Simulation summary

monoclinic O₉P₂SnSr₂ (C2/c, monoclinic) by DFT-r2SCAN → √⟨u²⟩ per Cartesian component for Sr at 0 K 0.043 Å, √⟨u²⟩ per Cartesian component for Sn at 0 K 0.031 Å, √⟨u²⟩ per Cartesian component for P at 0 K 0.040 Å, √⟨u²⟩ per Cartesian component for O at 0 K 0.059 Å
orthorhombic lithium nitridoferrate(III) (Ibam, orthorhombic) by DFT-r2SCAN → √⟨u²⟩ per Cartesian component for Li at 0 K 0.081 Å, √⟨u²⟩ per Cartesian component for Fe at 0 K 0.038 Å, √⟨u²⟩ per Cartesian component for N at 0 K 0.055 Å
TiTa2C3 (Immm) by DFT-r2SCAN → √⟨u²⟩ per Cartesian component for Ti at 0 K 0.038 Å, √⟨u²⟩ per Cartesian component for Ta at 0 K 0.026 Å, √⟨u²⟩ per Cartesian component for C at 0 K 0.049 Å
orthorhombic CuK₂Se₄Ta (Fddd, orthorhombic) by r2SCAN+rVV10 → √⟨u²⟩ per Cartesian component for K at 0 K 0.071 Å, √⟨u²⟩ per Cartesian component for Cu at 0 K 0.054 Å, √⟨u²⟩ per Cartesian component for Ta at 0 K 0.034 Å, √⟨u²⟩ per Cartesian component for Se at 0 K 0.050 Å
LaGaSe2 (Cm) by r2SCAN+rVV10 → √⟨u²⟩ per Cartesian component for La at 0 K 0.035 Å, √⟨u²⟩ per Cartesian component for Ga at 0 K 0.048 Å, √⟨u²⟩ per Cartesian component for Se at 0 K 0.042 Å
monoclinic BBiCo₂O₁₀P₂ (P2₁/m, monoclinic) by r2SCAN+U → √⟨u²⟩ per Cartesian component for Bi at 0 K 0.031 Å, √⟨u²⟩ per Cartesian component for Co at 0 K 0.041 Å, √⟨u²⟩ per Cartesian component for B at 0 K 0.050 Å, √⟨u²⟩ per Cartesian component for P at 0 K 0.038 Å, √⟨u²⟩ per Cartesian component for O at 0 K 0.055 Å
calcite lutetium orthoborate (R-3c, rhombohedral) by DFT-r2SCAN → √⟨u²⟩ per Cartesian component for Lu at 0 K 0.031 Å, √⟨u²⟩ per Cartesian component for B at 0 K 0.051 Å, √⟨u²⟩ per Cartesian component for O at 0 K 0.056 Å
tetragonal Bi₂FePtZr₂ (I-42d, tetragonal) by DFT-r2SCAN → √⟨u²⟩ per Cartesian component for Zr at 0 K 0.035 Å, √⟨u²⟩ per Cartesian component for Fe at 0 K 0.040 Å, √⟨u²⟩ per Cartesian component for Pt at 0 K 0.029 Å, √⟨u²⟩ per Cartesian component for Bi at 0 K 0.029 Å
monoclinic Ba₃CrO₉Sn₂ (C2/m, monoclinic) by r2SCAN+U → √⟨u²⟩ per Cartesian component for Ba at 0 K 0.034 Å, √⟨u²⟩ per Cartesian component for Cr at 0 K 0.036 Å, √⟨u²⟩ per Cartesian component for Sn at 0 K 0.028 Å, √⟨u²⟩ per Cartesian component for O at 0 K 0.058 Å
monoclinic CuO₇P₂Sr (P2₁/c, monoclinic) by DFT-r2SCAN → √⟨u²⟩ per Cartesian component for Sr at 0 K 0.042 Å, √⟨u²⟩ per Cartesian component for Cu at 0 K 0.042 Å, √⟨u²⟩ per Cartesian component for P at 0 K 0.040 Å, √⟨u²⟩ per Cartesian component for O at 0 K 0.058 Å
BaIn2F8 (C2/m) by DFT-r2SCAN → √⟨u²⟩ per Cartesian component for Ba at 0 K 0.036 Å, √⟨u²⟩ per Cartesian component for In at 0 K 0.033 Å, √⟨u²⟩ per Cartesian component for F at 0 K 0.061 Å
hexagonal Ge₆Mn₆Sc (P6/mmm, hexagonal) by DFT-r2SCAN → √⟨u²⟩ per Cartesian component for Sc at 0 K 0.046 Å, √⟨u²⟩ per Cartesian component for Mn at 0 K 0.038 Å, √⟨u²⟩ per Cartesian component for Ge at 0 K 0.039 Å
Ca2RhSbO6 (P21/c) by DFT-r2SCAN → √⟨u²⟩ per Cartesian component for Ca at 0 K 0.047 Å, √⟨u²⟩ per Cartesian component for Rh at 0 K 0.029 Å, √⟨u²⟩ per Cartesian component for Sb at 0 K 0.028 Å, √⟨u²⟩ per Cartesian component for O at 0 K 0.056 Å
P-gold monobromide by r2SCAN+rVV10 → √⟨u²⟩ per Cartesian component for Au at 0 K 0.042 Å, √⟨u²⟩ per Cartesian component for Br at 0 K 0.052 Å
rhombohedral MgMnO₆Ti₂ (R3, rhombohedral) by r2SCAN+U → √⟨u²⟩ per Cartesian component for Mg at 0 K 0.050 Å, √⟨u²⟩ per Cartesian component for Mn at 0 K 0.043 Å, √⟨u²⟩ per Cartesian component for Ti at 0 K 0.038 Å, √⟨u²⟩ per Cartesian component for O at 0 K 0.053 Å
cubic FeGaHfIr (F-43m, cubic) by DFT-r2SCAN → √⟨u²⟩ per Cartesian component for Hf at 0 K 0.027 Å, √⟨u²⟩ per Cartesian component for Fe at 0 K 0.039 Å, √⟨u²⟩ per Cartesian component for Ir at 0 K 0.027 Å, √⟨u²⟩ per Cartesian component for Ga at 0 K 0.039 Å
rhombohedral praseodymium orthoaluminate by DFT-r2SCAN → √⟨u²⟩ per Cartesian component for Pr at 0 K 0.031 Å, √⟨u²⟩ per Cartesian component for Al at 0 K 0.041 Å, √⟨u²⟩ per Cartesian component for O at 0 K 0.054 Å
monoclinic C₆H₄HgN₄S₂ (C2/c, monoclinic) by r2SCAN+rVV10 → √⟨u²⟩ per Cartesian component for Hg at 0 K 0.044 Å, √⟨u²⟩ per Cartesian component for C at 0 K 0.073 Å, √⟨u²⟩ per Cartesian component for N at 0 K 0.077 Å, √⟨u²⟩ per Cartesian component for H at 0 K 0.145 Å, √⟨u²⟩ per Cartesian component for S at 0 K 0.068 Å
orthorhombic AlB₆Cr₄ (Cmmm, orthorhombic) by DFT-r2SCAN → √⟨u²⟩ per Cartesian component for Cr at 0 K 0.035 Å, √⟨u²⟩ per Cartesian component for Al at 0 K 0.047 Å, √⟨u²⟩ per Cartesian component for B at 0 K 0.051 Å
FrBr2 (I4/mmm) by r2SCAN+rVV10 → √⟨u²⟩ per Cartesian component for Fr at 0 K 0.048 Å, √⟨u²⟩ per Cartesian component for Br at 0 K 0.060 Å
triclinic O₁₈Ru₇Sr₂ (P-1, triclinic) by DFT-r2SCAN → √⟨u²⟩ per Cartesian component for Sr at 0 K 0.047 Å, √⟨u²⟩ per Cartesian component for Ru at 0 K 0.030 Å, √⟨u²⟩ per Cartesian component for O at 0 K 0.054 Å
orthorhombic ditantalum carbide (Pnma, orthorhombic) by DFT-r2SCAN → √⟨u²⟩ per Cartesian component for Ta at 0 K 0.025 Å, √⟨u²⟩ per Cartesian component for C at 0 K 0.048 Å
CaBe2Ge2-type As₂CeNi₂ by DFT-r2SCAN → √⟨u²⟩ per Cartesian component for Ce at 0 K 0.035 Å, √⟨u²⟩ per Cartesian component for Ni at 0 K 0.048 Å, √⟨u²⟩ per Cartesian component for As at 0 K 0.039 Å
AgCrO2 (P2/c) by r2SCAN+U → √⟨u²⟩ per Cartesian component for Ag at 0 K 0.039 Å, √⟨u²⟩ per Cartesian component for Cr at 0 K 0.036 Å, √⟨u²⟩ per Cartesian component for O at 0 K 0.050 Å